Simulation summary

Ba2CuIr3O12 (C2/m, monoclinic) / r2SCAN / Ir–O nearest-neighbor distance: 1.78 Å / Cu–O nearest-neighbor distance: 1.85 Å / Ba–O nearest-neighbor distance: 2.56 Å
CuAs2O6 (C2/c, monoclinic) / r2SCAN / As–O nearest-neighbor distance: 1.64 Å / Cu–O nearest-neighbor distance: 1.93 Å